Simulation summary

[DFT-r2SCAN] low-density amorphous InGaZnO4 (5.53 g/cm³), O atom (bonded to 2 In, 1 Ga and 1 Zn; 3.41 Å from the defect) at interstitial H (charge -1; as a hydroxyl; nearest metals Ga at 2.3 Å, Ga at 2.4 Å, Ga at 3.0 Å, Ga at 3.0 Å and Ga at 3.1 Å) (remark: such values missed their lab check; a learned potential made the glass; metals trap two of the electrons, and in HSE06 such forms are almost never as stable as charge +1; includes a lasting rearrangement of the glass): ¹⁷O quadrupole coupling constant (C_Q) = -2.70 MHz, quadrupolar asymmetry parameter ηQ = 0.63
[LAK on r²SCAN geometries] amorphous oxide with a metal composition of In:Ga:Zn = 2:1:1, O atom (bonded to 2 In and 2 Zn; 3.09 Å from the defect) at an O vacancy holding one H (charge -1; as H on metal; the missing O was bonded to 2 In and 2 Zn; nearest metals Zn at 1.5 Å, In at 2.1 Å, In at 2.2 Å, Zn at 2.4 Å and In at 3.4 Å) (remark: such values missed their lab check; a learned potential made the glass; it may ionize in a larger cell; metals trap two of the electrons, and in HSE06 such forms are almost never as stable as charge +1): ¹⁷O quadrupole coupling constant (C_Q) = -2.07 MHz
[HSE06 on r²SCAN geometries] amorphous oxide with a metal composition of In:Ga:Zn = 3:1:2, O atom (bonded to 2 In and 1 Ga; 3.56 Å from the defect) at an O vacancy (charge 0; the missing O was bonded to 4 In; nearest metals In at 1.7 Å, In at 2.1 Å, In at 2.2 Å, In at 2.4 Å and Ga at 3.4 Å) (remark: such values missed their lab check; a learned potential made the glass; includes a lasting rearrangement of the glass): ¹⁷O quadrupole coupling constant (C_Q) = 5.27 MHz
[DFT-r2SCAN] amorphous Ga-Zn oxide (Ga:Zn = 1:5), O atom (bonded to 4 Zn; 2.75 Å from the defect) at interstitial H (charge -1; as H on metal; nearest metals Zn at 1.7 Å, Zn at 2.0 Å, Zn at 2.2 Å, Zn at 3.0 Å and Ga at 3.2 Å) (remark: such values missed their lab check; a learned potential made the glass; usually not the lowest form at this charge): ¹⁷O quadrupole coupling constant (C_Q) = 1.92 MHz, quadrupolar asymmetry parameter ηQ = 0.29